Computed values

Calculations on the reaction MoCp2H2 → MoH2(C5H5)* + C5H5* (MoCp2H2 = bis(cyclopentadienyl)dihydridomolybdenum) at a full inhibitor layer of acetylacetone (enol) (bound by Hacac → C5H7O2* + ½ H2; 3.4 per nm²), less one molecule per cell, on bare TiN(100) (1.78 nm² cell) with optB88-vdW//r²SCAN+rVV10 (remark: not checked against measurements; a structure isn't fully relaxed; from a constrained structure, not a true saddle; its electronic state is in doubt) yield an apparent activation energy relative to the separated reactants of 3.14 eV, an activation energy Ea referenced to the adsorbed state of 3.79 eV and a ΔETS, inhibited minus uninhibited surface, each at its best site of 5.09 eV.
With rev-vdW-DF2 on r²SCAN+rVV10 geometries, we obtain for the reaction Si-C + H2 → Si-H + H-C of one molecule with one Si-C bond in non-crystalline silicon oxycarbide containing 9 atom % C but no H (simulation cell Si₄₂C₁₀O₆₄) (reaction at Si having 2 Si–O and 2 Si–C bonds, cleaving a representative 1.89 Å bond to C that is 4-fold coordinated by Si at 84°, 103° and 112° to the cleaved bond) (remark: barely checked against measurements; the glass is a bond-switching model; other bonds change too; probably about 0.2 eV too low, to judge by coupled cluster on molecules) an ETS (vs. free gas + empty glass) of 3.12 eV and a transition-state energy above the molecule's lowest state beside the bond of 2.83 eV.
With HSE06-D3(BJ)//r²SCAN+rVV10, we obtain for the reaction O-H* + Hf(NMe2)4 → O-Hf(NMe2)3* + HNMe2 (Hf(NMe2)4 = tetrakis(dimethylamido)hafnium) at a full inhibitor layer of butanethiol (bound by BuSH + OH* → C4H9S* + H2O; 3.0 per nm²) on hydroxylated monoclinic ZrO₂(1̄11) with 4.5 bridging OH nm⁻² (1.33 nm² periodic slab model) (remark: not checked against measurements) an apparent activation energy relative to the separated reactants of 0.25 eV, an activation energy Ea referenced to the adsorbed state of 1.36 eV, a ΔETS, inhibited minus uninhibited surface, each at its best site of 2.95 eV, a ΔE, separated reactants → adsorbed products of -0.71 eV and a ΔE_rxn (separated reactants → separated products) of -0.78 eV.
With ωB97M-V//r²SCAN+rVV10, we obtain for the reaction AcOH → OAc* + H* (by O-H scission, opening one of the surface's Si-O bonds; AcOH = acetic acid) on SiOCH, modeled as methylated amorphous SiO₂ with 2.8 Si-CH₃ and 1.4 OH per nm² (1.45 nm² periodic slab model) (remark: r2SCAN+rVV10 missed its lab check on barriers; one patch of a glass that a learned potential made; the slab may have a lower form) an apparent activation energy relative to the separated reactants of 0.75 eV.
With ωB97M-V//r²SCAN+rVV10, we obtain for the reaction N-H* + Hf(MeCp)2Me(OMe) → N-Hf(MeCp)2(OMe)* + CH4 (Hf(MeCp)2Me(OMe) = methoxo(methyl)bis(methylcyclopentadienyl)hafnium) at a full inhibitor layer of acetylacetone (enol) (bound by Hacac + NH2* → C5H7O2* + NH3; 3.4 per nm²), less one molecule per cell, on amorphous Si₃N₄, surface groups: 4.3 NH₂/nm² + 4.3 NH/nm² (1.16 nm² periodic slab model) (remark: not checked against measurements; an unconfirmed saddle; its edge-sharing tetrahedra may be unusually reactive; one patch of a glass that a learned potential made; the slab has a lower form) an apparent activation energy relative to the separated reactants of 1.40 eV, an activation energy Ea referenced to the adsorbed state of 2.49 eV and a ΔETS, inhibited minus uninhibited surface, each at its best site of 1.43 eV.
With RPBE//r²SCAN+rVV10, we obtain for the reaction Hf(MeCp)2Me2 → Hf(MeCp)Me2* + MeCp* (Hf(MeCp)2Me2 = dimethylbis(methylcyclopentadienyl)hafnium) on clean Pt(111) (1.07 nm² periodic slab model) (remark: r2SCAN+rVV10 missed its lab check on barriers; a higher saddle may lie on the way; crowded by its periodic images; its electronic state is in doubt; the saddle may be that of another motion) an apparent activation energy relative to the separated reactants of 1.37 eV.
With PBE0-D3(BJ) on r²SCAN+rVV10 geometries, we obtain for the reaction Al-O + NH3 → Al-NH2 + H-O of one molecule with one Al-O bond in glassy Al₂O₃ (a single typical 1.77 Å bond between the attacked Al (bound to 4 O) and the leaving O (bound to 3 Al, angles to the bond 115° and 118°)) (remark: barely checked against measurements; a learned potential made the glass; other bonds change too; probably about 0.2 eV too low, to judge by coupled cluster on molecules; the search is unsure in glasses with a metal; the attacked bond doesn't fully break; a higher saddle may lie on the way) an ETS (vs. free gas + empty glass) of 2.26 eV.
Calculations on the reaction Hf(NMe2)4 → C8H23HfN4* + H* (by C-H scission; Hf(NMe2)4 = tetrakis(dimethylamido)hafnium) at a full inhibitor layer of butanethiol (bound by BuSH → C4H9S* + H*; 5.1 per nm²) on clean C54-TiSi₂(001) surface (1.57 nm² periodic slab model) with rev-vdW-DF2//r²SCAN+rVV10 (remark: not checked against measurements; a higher saddle may lie on the way; an unconfirmed saddle; the slab has a lower form) yield an apparent activation energy relative to the separated reactants of 2.92 eV, an activation energy Ea referenced to the adsorbed state of 3.40 eV and a ΔETS, inhibited minus uninhibited surface, each at its best site of 5.18 eV.